At the MACE-MPA-0 (machine-learned potential) level, trigonal TlGaAlP₃ (thallium gallium aluminum phosphide) in P3m1 shows a bulk modulus of 78 GPa.